DFT results

GGA-PBEsol run on Cd1 Mg3 S3 Se1 in P3m1 finished: ΔEf = -1.17 eV/atom
GGA-PBEsol run on MgLiBi in P4/nmm finished: ΔEf = -0.40 eV/atom
PW91 run on cobalt nickel silicide Co₄NiSi₁₀ in I4/m (remark: doubtful: it includes the strain energy of another functional's geometry) finished: ΔEf = -0.42 eV/atom
GGA-PBE run on Mn₃Co₃Pt₂ intermetallic in P4mm (remark: not the ground state) finished: ΔEf = -0.05 eV/atom
rSCAN run on O7 Sc1 Si2 Y1 in C2 (remark: doubtful: it includes the strain energy of another functional's geometry) finished: ΔEf = -3.45 eV/atom
SCAN run on Ge1 Si11 in C2 (remark: doubtful: it includes the strain energy of another functional's geometry) finished: ΔEf = 0.01 eV/atom
PW91 run on hafnium zirconium nitride Hf₄ZrN₅ in R-3m (remark: doubtful: it includes the strain energy of another functional's geometry) finished: ΔEf = -1.96 eV/atom
SevenNet-0 (machine-learned potential) run on Nb2SiS in Imm2 finished: ΔEf = -0.74 eV/atom
BLYP run on indium scandium nitride InScN₂ in P3m1 finished: ΔEf = -1.01 eV/atom
LDA run on scandium gallium oxide Sc₃GaO₆ in R32, R32 ordering, 38% unlike pairs finished: ΔEf = -3.49 eV/atom
GGA-PBE run on WMo7N8 in P3m1 finished: ΔEf = -0.41 eV/atom
LDA run on As2 Cl2 V1 Zr1, isolated sheet finished: ΔEf = -0.78 eV/atom